Calculations on Bi8Te9 (R-3m) with r2SCAN+rVV10 yield a net spin moment of 0.00 Bohr magnetons per atom.
Calculations on Cd4TeS3 (P-43m) with r²SCAN yield a net spin moment of 0.00 Bohr magnetons per atom.
With r²SCAN, we obtain for BaPbTi2O6 (I4mm) a net spin moment of 0.00 Bohr magnetons per atom.
Calculations on the dysprosium molybdenum oxide Dy6MoO12 (R-3) with r²SCAN (remark: 4f moments left out) yield a net spin moment of 0.00 Bohr magnetons per atom.